Computed values

## Rh2B (R3m), no spin
r2SCAN results
volume: 12 Å3/atom

## Ba16Zr3Ti12MoO48 (Cm)
r2SCAN results
E_form: -3.4 eV atom⁻¹

## (213) PbPo2 surface (I4/mcm)
r2SCAN+rVV10 results
surface energy per unit area: 0.4 J/m^2

## (101) Pd3Ge surface (I4/mcm)
the study of adsorption in HSE06+D4 (starting from r2SCAN's structures) results
hydrogen adsorption energy E_ads at the HSE06-D4 level: -0.69 eV
sulfur adsorption energy E_ads at the HSE06-D4 level: -1.02 eV
E_ads(H) − E_ads(S) (HSE06+D4): 0.33 eV

## K2Cd3SiP4 (P-3m1), (02-21) surface
r2SCAN results
surface energy per unit area: 0.3 J/m^2

## BaZnO2 (Cmcm)
r2SCAN+rVV10 results
incompressibility: 105 GPa

## Cs3RbCu4(SO4)8 (P-1)
r2SCAN+U results
incompressibility: 36 GPa

## Sc5Ge2 (C2/c)
r2SCAN results
incompressibility: 75 GPa

## InAlN2 (P1), no spin
r2SCAN results
density ρ: 5.51 g cm⁻³
atomisation energy per atom: 4.69 eV atom⁻¹

## Cu2TeCl2 (P-1)
HSE06 results
calculated VBM–CBM gap: 0.4 eV

## (311) Hg27OS26 surface (F-43m)
r2SCAN results
surface energy per unit area: 0.4 J/m^2

## (0001) Bi2TeBr surface (R-3m), slab: large
the study of adsorption in HSE06 (starting from r2SCAN+rVV10's structures) results
HSE06 adsorption energy of CO: 0.00 eV

## LaAu3Si2 (C2/m)
r2SCAN+rVV10 results
density ρ: 11.18 g cm⁻³
energy above the convex hull of competing phases: 44 meV per atom
atomisation energy per atom: 4.77 eV atom⁻¹
Fermi-level density of states: 0.31 per eV per atom

## MgZr4N5 (I4/m)
r2SCAN+rVV10 results
shear modulus: 171 GPa
Young's modulus (Y): 417 GPa

## HfTeSe (P3m1)
optB86b-vdW results
E_form: -1.1 eV atom⁻¹

## Ru11TcO48 (P1)
r2SCAN+rVV10 results
volume: 14 Å3/atom